Simulation summary

| Formula | Symmetry | Case | Method | Remark | Result |
|---|---|---|---|---|---|
| the reaction IrH(CO)* → Ir(CO)* + H* on Ir(111) | - | - | harmonic transition-state theory on rev-vdW-DF2 | this method missed its lab check on barriers | log10 of the rate constant of the forward reaction in s⁻¹ at 200 °C 10.7; log10 of the rate constant of the forward reaction in s⁻¹ at 300 °C 11.2; log10 of the rate constant of the forward reaction in s⁻¹ at 400 °C 11.5; log10 of the reverse rate coefficient in s⁻¹ per surface site at 300 °C, for unit coverages of the reacting species 12.1 |
| W(110) (clean surface) | - | reaction Ru(tmm)(CO)3 → Ru(tmm)(CO)2* + CO* (Ru(tmm)(CO)3 = tricarbonyl(trimethylenemethane)ruthenium) at a full inhibitor layer of butanal (bound by butanal → C4H7O* + ½ H2; 4.0 per nm²), less one molecule per cell,, surface cell area 1.48 nm², p = 10 Pa | transition-state theory on optB88-vdW//r²SCAN+rVV10 | not checked against measurements; from a constrained structure, not a true saddle; the inhibitors move aside, over an unknown barrier; the rate leaves out the wait in a deeper state, so may be far too fast; the top may be a constrained point on the way into the layer; with estimated vibrations | lg(r_net / s⁻¹) per site, competing pathways excluded, T = 150 °C -7.8; lg(r_net / s⁻¹) per site, competing pathways excluded, T = 250 °C -7.0; lg(r_net / s⁻¹) per site, competing pathways excluded, T = 350 °C -6.4 |
| beta-Ga₂O₃ | C2/m | nitrogen in an interstitial position (Nᵢ), defect charge +2, electron spin 1/2, point symmetry ~C1 | DFT-HSE06 | - | sum of Ga atomic spin populations 0.03 electrons; sum of N atomic spin populations 0.63 electrons; sum of O atomic spin populations 0.34 electrons |
| InGaZnO₄ (amorphous, low density, 4.75 g/cm³) | - | O atom (neighbours Ga at 1.85 Å (which has 5 O), Zn at 1.88 Å (4 O), In at 2.09 Å (5 O); 2.77 Å from the defect) at an O vacancy holding one H (charge -1; as H on metal; the missing O was bonded to 2 In and 1 Ga; nearest metals Ga at 1.9 Å, In at 2.0 Å, In at 2.2 Å, Zn at 3.3 Å and Zn at 3.4 Å) | HSE06 ΔSCF on r²SCAN geometries | not checked against measurements; a learned potential made the glass; the structure isn't a minimum in HSE06; metals trap two of the electrons, and in HSE06 such forms are almost never as stable as charge +1; without the cell's charged background, about 0.2 eV higher per unit of positive charge | ΔBE(O 1s) relative to the O mean in the defect-free film -0.68 eV |
| non-crystalline In-Ga oxide of metal composition In:Ga = 1:1 | - | O atom (bonded to 3 Ga; 3.05 Å from the defect) at interstitial H (charge -1; as a hydroxyl; nearest metals Ga at 2.5 Å, Ga at 2.5 Å, Ga at 2.5 Å, In at 2.5 Å and Ga at 3.1 Å) | LAK on r²SCAN geometries | such values missed their lab check; a learned potential made the glass; metals trap two of the electrons, and in HSE06 such forms are almost never as stable as charge +1; includes a lasting rearrangement of the glass | ¹⁷O QCC (C_Q) 2.32 MHz |
| amorphous HfO₂ with 6.7 OH per 100 Å² of surface | - | reaction [C2H5O]* + MoO2Cl2 → Cl* + [C2H5O]MoO2Cl at a full inhibitor layer of ethanol (bound by EtOH + OH* → C2H5O* + H2O; 5.9 per nm²), 1.19 nm² supercell | r²SCAN+rVV10 | not checked against measurements; one patch of a glass that a learned potential made | ΔEr for non-interacting reactants going to non-interacting products -0.27 eV |
| gas-phase abstraction from MoO₂I₂ by atomic hydrogen to form MoO₂I and HI | - | - | transition-state theory with Eckart tunneling on PW6B95-D3(BJ)//ωB97X-D3(BJ) | not checked against measurements; in ωB97M-V at 300 °C it's limited by collisions, so only an upper bound; part of the path wasn't followed, so the barrier may be higher; a far lower saddle may exist; overstated, as the saddle lies below the reactants | log10 of the bimolecular rate constant in cm³/(molecule·s) at 100 °C (high-pressure limit) -8.7; log10 of the bimolecular rate constant in cm³/(molecule·s) at 200 °C (high-pressure limit) -8.6; log10 of the bimolecular rate constant in cm³/(molecule·s) at 300 °C (high-pressure limit) -8.6; log10 of the bimolecular rate constant in cm³/(molecule·s) at 400 °C (high-pressure limit) -8.5 |
| otherwise saturated Cl/Si(001)-(2×1) surface | - | reaction PCl3(g) → PCl2* + Cl* (dissociative adsorption) at the two atoms of one dimer (bare Si and bare Si), 2.36 nm² supercell | r²SCAN+rVV10 | - | vibrational zero-point contribution to the energy barrier from the adsorbed state -0.04 eV; ZPE correction to the TS energy (relative to separated reactants) 0.01 eV; vibrational zero-point contribution to the adsorption energy ΔE_ads in the pre-reaction complex 0.05 eV; zero-point correction to the reaction energy (from the separated reactants to the product) 0.05 eV |